optB88-vdW predicts that ZrNbC₂ (R3̄m, No. 166) (+0.75% [0001] uniaxial strain) has a calculated electronic band gap of 0.0 eV.
PBEsol gives AgCoAl (I4mm, No. 107) ((001) in-plane biaxial strain of +3%) a strain component in the direction normal to (001) of -3.916 %.
LDA gives Au5HI4 (I4/mmm) an enthalpy of formation of -0.1 eV per atom.
PET-OMat-S (machine-learned potential) gives Mg₂TiO₄ (P4₁22, No. 91) ((001) in-plane biaxial strain of -1.5%) a V/N of 11 Å³ per atom.